DFT results

bixbyite In2O3 (Ia-3), Sn on In's site next to interstitial O, charge 0, spin 1/2, on the In site with 6 O at a mean 2.19 Å, about C1 symmetry, nucleus: In with 6 O at 2.13 to 2.31 Å, 3.17 Å from the atom with the most spin by DFT-HSE06 (remark: this charge is never the stable one) → quadrupole coupling eQVzz/h of ¹¹⁵In 202 MHz, field-gradient asymmetry η 0.22, net spin on the atom (in its Voronoi cell) -0.003 electrons, net s spin on the atom (in its PAW sphere) -0.002 electrons, net p spin on the atom (in its PAW sphere) -0.002 electrons